r2SCAN meta-GGA gives PbFCl-type NdSeF a largest eigenvalue of κ_lat (r2SCAN, phonon BTE, T = 300 K) of 4.77 W/m·K.
phonons alone in r²SCAN, at 300 K predicts that CdIn5S8 (space group F-43m) has an electron λ_mfp (300 K, r2SCAN, any SOC correction applied) of 2.9 nm and a ρph(300 K) from r2SCAN with any SOC correction of 154.03 μΩ·cm.
G₀W₀@r²SCAN predicts that NdBrF2 (space group R-3m) (remark: 4f levels left out) has a computed Eg^dir (G0W0, no excitonic effects) of 8.12 eV.
Boltzmann equation in r²SCAN+rVV10 predicts that InAsSe (space group Pnma) has a ratio of maximum to minimum directional lattice thermal conductivity at 300 K from the Boltzmann transport equation with the r2SCAN functional of 11.78, a minimum principal component of κph(300 K) from the BTE at the r²SCAN level of 0.93 W/m·K, a mean fractional phonon linewidth ⟨Γ/ω⟩ at T = 300 K from vdW-corrected r²SCAN of 1.4 % and a lattice thermal conductivity (κxx + κyy + κzz)/3 at 300 K (r2SCAN, BTE) of 5.35 W/m·K.
r2SCAN meta-GGA predicts that RbInO (space group C2/m) (remark: without LO-TO splitting) has a highest-frequency Γ mode without LO–TO splitting of 399 cm⁻¹.
HSE06 hybrid DFT gives BaSrY4O8 (space group Pmc21) an optical dielectric constant of 3.74, a lowest zone-centre optical mode frequency of 59 cm⁻¹ and a highest optical phonon frequency for q → 0 including the nonanalytic term of 637 cm⁻¹.
Boltzmann equation in r²SCAN, with Cd's mass set to 40.1 gives CdGe2O5 (space group P-1) (temperature: 300, mass of: Cd, mass: 40.1) a share of κ_lat due to interband phonon tunnelling at 300 K (r2SCAN, Boltzmann equation, mass substitution on one element) of 11.19 %, a r2SCAN BTE 4ph share of heat-carrying phonon scattering at T = 300 K with mass substitution on one element of 11.0 %, a mean free path Λ50 at which the normalized cumulative κ_lat reaches 0.5 (r²SCAN BTE, one element's mass modified, T = 300 K) of 23.3 nm, a lattice thermal conductivity along the a axis at 300 K from the Boltzmann transport equation in r2SCAN with the atomic mass of one element changed of 5.15 W/m·K, a b-direction κph at 300 K from the Peierls–Boltzmann equation at the r²SCAN level, with one element assigned a different atomic mass of 4.72 W/m·K and a c-axis lattice thermal conductivity at 300 K from the Boltzmann transport equation in r2SCAN with the atomic mass of one element altered of 5.51 W/m·K.
HSE06 hybrid DFT gives GeSeS (space group P21/c) a computed band gap Eg of 2.86 eV.
HSE06 hybrid DFT gives Rb2Sn3O7 (space group Pnma) a total magnetic moment per atom of 0.00 μB/atom.
anisotropic Eliashberg theory in r²SCAN predicts that B2 NiGa (space group Pm-3m) (spin-orbit: if heavy) has a r2SCAN superconducting critical temperature from the anisotropic Eliashberg equations with any spin–orbit coupling (SOC) correction applied of 1.3 K.
r²SCAN+rVV10 gives Ga2TeS2 (space group I41md) a computed band gap Eg of 2.44 eV.
HSE06 hybrid DFT gives Zn3Hf2O7 (space group Cmc21) a formation energy of -2.48 eV per atom.
r2SCAN meta-GGA predicts that Ca2MnZn2As2O2(107) surface (space group I4/mmm) has a γ_surf of 0.75 J/m2.
Boltzmann equation in r²SCAN+rVV10 gives Rb2GeP2 (space group Ibam) a wave-like tunneling fraction of the lattice thermal conductivity at 300 K from the Boltzmann transport equation with r2SCAN of 5.49 %, a ratio of maximum to minimum directional lattice thermal conductivity at 300 K from the Boltzmann transport equation with the r2SCAN functional of 3.89, a minimum principal component of κph(300 K) from the BTE at the r²SCAN level of 0.87 W/m·K, an average phonon broadening relative to mode frequency at 300 K from the BTE with the r2SCAN functional of 2.95 % and an average κ_lat (r2SCAN+vdW, 300 K) of 1.82 W/m·K.
r²SCAN+rVV10 predicts that ZnH2Se2O8 (space group P21/c) has a shear modulus of 22 GPa and a Young modulus of 57 GPa.
Boltzmann equation in r²SCAN+U, with O's mass set to 27 gives delafossite cuprous chromite (temperature: 300, grain: 20, mass of: O, mass: 27.0) (remark: without scattering by spins) a b-axis κL at 300 K (r2SCAN+U, phonon BTE, one element's mass altered) of 53.03 W/m·K, a lattice thermal conductivity along the c axis at 300 K (BTE, r2SCAN+U, one element's mass altered) of 58.41 W/m·K and a r2SCAN+U mean phonon thermal conductivity κph from the Boltzmann transport equation for 20 nm grains at 300 K with the mass of one atomic species altered of 14.55 W/m·K.